With DFT (PBEsol), we obtain for VTa3CN3 (P3m1) (on the lattice of VW3CN3) a mean nearest-neighbor separation of 2.135 Å and a mean bond length between the Ta site and its 6 nearest neighbours of 2.177 Å. With GW (G₀W₀@r²SCAN), we obtain for In2GaF5 (I4mm) (+1% uniaxial strain along [110]) a computed E_g of 4.84 eV. Calculations on 2H-YCuO2 (P63/mmc) with rMGGAC yield a computed E_g of 2.84 eV. In the lab, YCuO2 (phase not stated) shows an optical gap of 3.5 eV. With SevenNet-0 (machine-learned potential), we obtain for CaLa2Ga3 (P4/mmm) a lowest zone-centre optic mode frequency (negative when imaginary) of 43.52 cm⁻¹. Calculations on SbN9 (R-3) (at 8 GPa) with GW (G₀W₀@PBEsol) yield a computed E_g of 3.30 eV. With hybrid DFT (HSE06), we obtain for MgSc2Se (R-3m) a lowest zone-centre optic mode frequency (negative when imaginary) of 152.1 cm⁻¹. Calculations on Cs2OsO2F4 (C2/m) with DFT (r2SCAN) yield a lattice parameter a of 10.68 Å, a lattice parameter b of 6.365 Å, a lattice parameter c of 4.986 Å, a crystal density of 5.530 g/cm^3, a mean nearest-neighbor separation of 2.158 Å and a lattice angle β of the conventional cell of 90.46 °. Calculations on Y3CuSnS7 (P63) (+1% biaxial strain in the (0001) plane) with DFT (r2SCAN) yield a mean atomic volume of 21.6 Å³/atom.